Computed values

r2SCAN run on Y4AlSeS2 (space group P2/m) finished: C46 = 25.2 GPa
r2SCAN run on Ba5Mg2Zn (space group Pbam) finished: C44 = 7.5 GPa, C55 = 8.7 GPa, C66 = 5.9 GPa
r2SCAN+rVV10 run on Tm5Sb3 (space group P63/mcm) finished: C11 = 146 GPa, C12 = 67.9 GPa, C13 = 35.5 GPa, C33 = 137 GPa, C44 = 40.8 GPa
r2SCAN run on TiNiSi-type MnNiGe finished: C44 = 53.2 GPa, C55 = 57.1 GPa, C66 = 69.3 GPa
r2SCAN run on V12Rh3Si (space group Pmmm) finished: C11 = 421 GPa, C12 = 132 GPa, C13 = 129 GPa, C22 = 412 GPa, C23 = 136 GPa, C33 = 421 GPa
r2SCAN run on RbC3O3 (space group C2/m) finished: C46 = -4.6 GPa
r2SCAN+rVV10 run on MnZrSe4 (space group C2/m) finished: C46 = -11.4 GPa
r2SCAN run on Rh3Bi2S2 (space group C2/m) finished: C46 = -7.9 GPa